r2SCAN gives scandium substituting for molybdenum (Sc_Mo) in majindeite (Mg2Mo3O8) (1 in 6) (remark: doubtful: it includes the strain energy of another functional's geometry) a substitution energy E_sub of -3.2 eV. HSE06 gives niobium substituting for tungsten (Nb_W) in WMoS2Se2 (space group Pmn21, #31) (1 in 4) (remark: doubtful: it includes the strain energy of another functional's geometry) a substitution energy E_sub of -0.8 eV. LDA predicts that cadmium substituting for indium (Cd_In) (site 1 of 3) in In3Ga3P2Sb4 (space group Cm, #8) (1 in 9) (remark: doubtful: it includes the strain energy of another functional's geometry) has a substitution energy E_sub of 0.4 eV. HSE06 predicts that Si substituting for O (next to 2 Mg and 2 Ti) in karrooite (MgTi2O5) (space group Cmcm) (1 in 30) has a substitution energy E_sub of 10.8 eV. PET-OMAD-S (machine-learned potential) gives hafnium substituting for tantalum (Hf_Ta) in TiTa2W3 (space group P4/mmm, #123) (1 in 8) a substitution energy E_sub of 0.6 eV. LDA predicts that germanium substituting for tin (Ge_Sn) in perovskite cadmium metastannate (1 in 8) (remark: doubtful: it includes the strain energy of another functional's geometry) has a substitution energy E_sub of 0.1 eV. r2SCAN predicts that Pt substituting for Al in B2 RuAl (space group Pm-3m) (1 in 16) has a substitution energy E_sub of 2.0 eV. r2SCAN gives scandium substituting for barium (Sc_Ba) in barium titanate (space group P21/m, #11) (1 in 6) a substitution energy E_sub of 0.4 eV. PET-MAD-S 1.6 (machine-learned potential) predicts that arsenic substituting for sulfur (As_S) (site 3 of 3) in TaMo3S6Se2 (space group P-6m2, #187) (1 in 18) (remark: doubtful: it includes the strain energy of another functional's geometry) has a substitution energy E_sub of 1.4 eV. BEEF-vdW predicts that cobalt substituting for platinum (Co_Pt) in HfPtNi4 (space group F-43m, #216) (1 in 4) (remark: doubtful: the run may have ended in a false, metastable or unconverged electronic or spin state) has a substitution energy E_sub of 1.8 eV. r2SCAN predicts that palladium substituting for silver (Pd_Ag) in La3Rh2Ag2Ge4 (space group Immm, #71) (1 in 6) has a substitution energy E_sub of -1.2 eV. LDA gives tantalum substituting for tungsten (Ta_W) (site 5 of 5) in W5MoIr5Cu (space group Pm, #6) (1 in 10) (remark: doubtful: it includes the strain energy of another functional's geometry) a substitution energy E_sub of -0.5 eV.